{"compound": "tungsten nickel carbide W3Ni3C", "space_group": "Fd-3m", "system": "(111) face", "method": "r2SCAN meta-GGA", "r2SCAN-calculated oxygen adsorption energy ΔE_O [eV]": -1.56, "r2SCAN-calculated nitrogen adsorption energy ΔE_N [eV]": -1.81, "E_ads(N) − E_ads(O) (r2SCAN) [eV]": -0.25}
{"compound": "CoPd", "space_group": "P-3m1", "system": "(0001) surface, slab: large", "method": "r2SCAN meta-GGA", "r2SCAN-calculated oxygen adsorption energy ΔE_O [eV]": 2.47}
{"compound": "Ni-Pt compound NiPt", "space_group": "P-3m1", "system": "(0001) face, slab: large", "method": "r2SCAN meta-GGA", "r2SCAN-calculated oxygen adsorption energy ΔE_O [eV]": 1.63}
{"compound": "manganese cobalt palladium antimonide Mn2Co2PdSb2", "space_group": "P-4m2", "system": "(001) face, slab: large", "method": "r2SCAN meta-GGA", "r2SCAN-calculated oxygen adsorption energy ΔE_O [eV]": 0.97}
{"compound": "Rh-Fe-Ga compound Rh2FeGa", "space_group": "I4/mmm", "system": "(100) face", "method": "r2SCAN meta-GGA", "r2SCAN-calculated oxygen adsorption energy ΔE_O [eV]": 0.39}
{"compound": "Fe3Co7", "space_group": "R-3m", "system": "(11-20) surface", "method": "r2SCAN meta-GGA", "r2SCAN-calculated oxygen adsorption energy ΔE_O [eV]": -0.77}
{"compound": "Fe-Rh-Ga compound Fe3Rh2Ga", "space_group": "Immm", "system": "(001) face, slab: large", "method": "r2SCAN meta-GGA", "r2SCAN-calculated oxygen adsorption energy ΔE_O [eV]": 0.66}
{"compound": "Ti7C6N", "space_group": "R-3", "system": "(3-2-12) surface, slab: large", "method": "r2SCAN meta-GGA", "r2SCAN-calculated oxygen adsorption energy ΔE_O [eV]": -0.04}